First-principles data

We ran transition-state theory on rev-vdW-DF2//r2SCAN+rVV10 (no better than guessing on published processes) on the initial uptake of WCl5 after the inhibitor bis(dimethylamino)dimethylsilane (100 Pa; a layer with a one-molecule gap in each cell wherever it stays) on clean (110) surface of tungsten in comparison with amorphous SiO<sub>2</sub> bearing 4.1 OH per square nanometer (precursor partial pressure 10 Pa) (remark: this method missed its lab check on sticking probabilities; first steps on ideal surfaces, not a film's selectivity; one patch of a glass that a learned potential made; the slab has a lower form; this approach missed its lab check on selectivity; uptake on W(110) may be too high) and found that its log10 of the uptake rate on W(110) over that on SiO2 (250 °C) is 7.0.